NiSi2 (Fm-3m), 0.2 at.% excess Ni by RPBE + transition-state theory with r²SCAN vibrations (remark: the same calculation in r2SCAN missed its lab check on diffusion in compounds; which defect holds an off-stoichiometry is unsure; leaves out a mechanism that could be faster) => Arrhenius activation energy of the Si net-transport diffusion coefficient (not the tracer one) at 300 °C 1.58 eV, log₁₀(D / cm² s⁻¹) for net Si transport at 100 °C (non-tracer) -24.1, log₁₀(D / cm² s⁻¹) for net Si transport at 300 °C (non-tracer) -16.7, log₁₀(D / cm² s⁻¹) for net Si transport at 400 °C (non-tracer) -14.6
titanium monosilicide (#62), 0.2 at.% Ti-rich by r²SCAN + transition-state theory with r²SCAN vibrations (remark: this method missed its lab check on diffusion in compounds; leaves out a mechanism that could be faster; a lower path may exist; uses lower magnetic states in which it wasn't relaxed) => activation energy for net-transport (not tracer) diffusion of Si along the a axis at 300 °C 3.10 eV, log10 of the mass-transport (non-tracer) diffusion coefficient of Si along the a axis in cm²/s at 100 °C -45.0, log10 of the mass-transport (non-tracer) diffusion coefficient of Si along the a axis in cm²/s at 300 °C -30.2, log10 of the mass-transport (non-tracer) diffusion coefficient of Si along the a axis in cm²/s at 400 °C -26.2, Arrhenius prefactor of the a-axis net-transport (non-tracer) diffusivity of Si 0.001 cm²/s, activation volume for net-transport (non-tracer) diffusion of Si along the a axis 0.73 atomic volumes
iridium monosilicide (#62), 0.2 at.% Si-rich by r²SCAN + transition-state theory with r²SCAN vibrations (remark: this method missed its lab check on diffusion in compounds; the perfect crystal would probably distort at 0 K; the crystal distorts easily, so it may depend on the cell; may not be converged with the cell's size; a lower path may exist) => activation energy for net-transport (non-tracer) diffusion of Si along the c axis at 300 °C 2.02 eV, log10 of the mass-transport (non-tracer) diffusion coefficient of Si along the c axis in cm²/s at 100 °C -31.4, log10 of the mass-transport (non-tracer) diffusion coefficient of Si along the c axis in cm²/s at 300 °C -21.9, log10 of the mass-transport (non-tracer) diffusion coefficient of Si along the c axis in cm²/s at 400 °C -19.2, pre-exponential factor of the net-transport (non-tracer) diffusion coefficient of Si along the c axis 8e-05 cm²/s, ΔV* for Si diffusion ∥ c (net transport, not tracer) -0.09 atomic volumes
CaSi2 (R-3m), 0.2 at.% excess Si by RPBE + transition-state theory with r²SCAN vibrations (remark: the same calculation in r2SCAN missed its lab check on diffusion in compounds; a lower path may exist) => activation energy for net-transport (non-tracer) diffusion of Si along the c axis at 300 °C 4.07 eV, log10 of the mass-transport (non-tracer) diffusion coefficient of Si along the c axis in cm²/s at 100 °C -53.9, log10 of the mass-transport (non-tracer) diffusion coefficient of Si along the c axis in cm²/s at 300 °C -34.7, log10 of the mass-transport (non-tracer) diffusion coefficient of Si along the c axis in cm²/s at 400 °C -29.4
HfSi (Pnma), stoichiometric crystal by RPBE + transition-state theory with r²SCAN vibrations (remark: the same calculation in r2SCAN missed its lab check on diffusion in compounds; a lower path may exist) => activation energy for net-transport (not tracer) diffusion of Si along the a axis at 300 °C 5.29 eV, log10 of the mass-transport (non-tracer) diffusion coefficient of Si along the a axis in cm²/s at 100 °C -70.7, log10 of the mass-transport (non-tracer) diffusion coefficient of Si along the a axis in cm²/s at 300 °C -45.9, log10 of the mass-transport (non-tracer) diffusion coefficient of Si along the a axis in cm²/s at 400 °C -39.0
titanium disilicide (#70), 0.2 at.% excess Ti, axis setting a < b < c by PBEsol + transition-state theory with r²SCAN vibrations (remark: the same calculation in r2SCAN missed its lab check on diffusion in compounds; leaves out a mechanism that could be faster; a lower path may exist) => activation energy for net-transport (non-tracer) diffusion of Si along the c axis at 300 °C 2.63 eV, log10 of the mass-transport (non-tracer) diffusion coefficient of Si along the c axis in cm²/s at 100 °C -37.0, log10 of the mass-transport (non-tracer) diffusion coefficient of Si along the c axis in cm²/s at 300 °C -24.6, log10 of the mass-transport (non-tracer) diffusion coefficient of Si along the c axis in cm²/s at 400 °C -21.2
rhodium silicide (#62), 0.2 at.% Rh-rich by r²SCAN + transition-state theory with r²SCAN vibrations (remark: this method missed its lab check on diffusion in compounds; a lower path may exist) => activation energy for net-transport (non-tracer) diffusion of Si along the c axis at 300 °C 1.51 eV, log10 of the mass-transport (non-tracer) diffusion coefficient of Si along the c axis in cm²/s at 100 °C -25.9, log10 of the mass-transport (non-tracer) diffusion coefficient of Si along the c axis in cm²/s at 300 °C -18.7, log10 of the mass-transport (non-tracer) diffusion coefficient of Si along the c axis in cm²/s at 400 °C -16.8, pre-exponential factor of the net-transport (non-tracer) diffusion coefficient of Si along the c axis 3e-06 cm²/s, ΔV* for Si diffusion ∥ c (net transport, not tracer) 0.63 atomic volumes
yttrium monosilicide (#63), 0.2 at.% Y-rich by r²SCAN + transition-state theory with r²SCAN vibrations (remark: this method missed its lab check on diffusion in compounds; a lower path may exist) => activation energy for net-transport (non-tracer) diffusion of Si along the c axis at 300 °C 1.27 eV, log10 of the mass-transport (non-tracer) diffusion coefficient of Si along the c axis in cm²/s at 100 °C -19.8, log10 of the mass-transport (non-tracer) diffusion coefficient of Si along the c axis in cm²/s at 300 °C -13.8, log10 of the mass-transport (non-tracer) diffusion coefficient of Si along the c axis in cm²/s at 400 °C -12.2, pre-exponential factor of the net-transport (non-tracer) diffusion coefficient of Si along the c axis 0.002 cm²/s, ΔV* for Si diffusion ∥ c (net transport, not tracer) 0.47 atomic volumes